Task: estimate the HSE06 hybrid DFT result for Pd on Al's site in wurtzite AlN (P63mc) (neutral, 3 unpaired electrons).
Answer: distance from Pd to N (the 3 nearest N) 2.07 Å, stretching force constant between Pd and N (the 3 nearest N) 7.4 eV/Å², distance from Pd to N (the 4th nearest N) 2.09 Å and stretching force constant between Pd and N (the 4th nearest N) 6.6 eV/Å²